Q: What does r²SCAN+SOC give for Ca2ZnTe3 [P6322] (remark: doubtful: the cell and its end members may not have kept one structure)?
A: The ΔE_mix vs. P63/mmc CaTe and P63/mmc ZnTe is 82.88 meV per atom.